Task: estimate the PET-OMat-S (machine-learned potential) result for neutral V(Br) in Zn2PBr (No. 160) (relative to the pure elements, supercell of 28 atoms).
Answer: E_form 2.73 eV

Q: What does DFT-PBEsol give for neutral V(P) in ordered AlP0.5As0.5 (No. 160) (in-plane biaxial strain of +1.2%, (0001) orientation (pseudocubic {111}), 28-atom simulation cell, elemental phases as reference)?
A: The E_form is 4.23 eV.

Q: What does MACE-MPA-0 (machine-learned potential) give for neutral Zr(i) in HfZrO3S (No. 25) (relative to the pure elements, supercell of 24 atoms)?
A: The E_form is 0.04 eV.

Q: What does PET-OMAD-S (machine-learned potential) give for neutral V(C) (site 3 of 3) in ordered Ta0.8Nb0.2C (No. 166) (relative to the pure elements, supercell of 40 atoms)?
A: The E_form is 0.47 eV.

Task: estimate the DFT-PBE result for neutral V(Si) (site 2 of 2) in α-silicon nitride (No. 159) (28-atom supercell, N-rich conditions) (remark: doubtful: it includes the strain energy of another functional's geometry).
Answer: E_form 8.96 eV

Task: estimate the PET-OMat-S (machine-learned potential) result for neutral Na(Nb) in ordered NaTa0.5Nb0.5O3 (No. 148) (relative to the pure elements, supercell of 40 atoms).
Answer: E_form 12.43 eV

Q: What does DFT (LDA) give for a neutral Ge vacancy (site 2 of 2) in SnGe3O8 (Immm) (36-atom cell, from the pure elements) (remark: doubtful: it includes the strain energy of another functional's geometry)?
A: The E_form is 11.65 eV.

Q: What does PET-OMat-S (machine-learned potential) give for a neutral Ti vacancy in ZrTiN (Pmn21) (24-atom cell, from the pure elements)?
A: The E_form is 3.47 eV.

Q: What does DFT-PBE give for neutral V(Al) (6-fold site) in andalusite (Al2SiO5) (relative to the pure elements, supercell of 32 atoms)?
A: The E_form is 11.91 eV.

Q: What does MACE-MPA-0 (machine-learned potential) give for neutral Cu(i) in GaAlNP (No. 156) (relative to the pure elements, supercell of 36 atoms)?
A: The E_form is 1.78 eV.

Task: estimate the DFT-PBE result for a neutral vanadium antisite on the Ni site in vanadium nickel silicide (VNiSi) (No. 216) (relative to the pure elements, supercell of 24 atoms).
Answer: E_form 0.58 eV

Q: What does revPBE+D3(BJ) give for neutral Ga(i) in ordered In0.5Ga0.5AlO3 (No. 146) (relative to the pure elements, supercell of 40 atoms) (remark: doubtful: it includes the strain energy of another functional's geometry)?
A: The E_form is 6.23 eV.